Calculated properties

We ran r²SCAN on YAu2GaAl (P4/nmm) and found that its interband contribution to ε2 at 0.5 eV is 61, its interband contribution to ε2 at 0.75 eV is 32, its interband contribution to ε2 at 1 eV is 27, its interband contribution to ε2 at 1.25 eV is 25, its interband contribution to ε2 at 1.5 eV is 21 and its interband contribution to ε2 at 2 eV is 14.
We ran r²SCAN on CoCu2Al3 (P4/mmm) and found that its interband contribution to ε2 at 0.5 eV is 28, its interband contribution to ε2 at 0.75 eV is 16, its interband contribution to ε2 at 1 eV is 14, its interband contribution to ε2 at 1.25 eV is 17, its interband contribution to ε2 at 1.5 eV is 25 and its interband contribution to ε2 at 2 eV is 25.
We ran r²SCAN on ZrPt2 (Pnma) and found that its interband contribution to ε2 at 3 eV is 19 and its interband contribution to ε2 at 5 eV is 16.
We ran r²SCAN on Y3Ir2Al9 (Immm) and found that its interband contribution to ε2 at 0.5 eV is 26, its interband contribution to ε2 at 0.75 eV is 29, its interband contribution to ε2 at 1 eV is 35, its interband contribution to ε2 at 1.25 eV is 37, its interband contribution to ε2 at 1.5 eV is 32 and its interband contribution to ε2 at 2 eV is 24.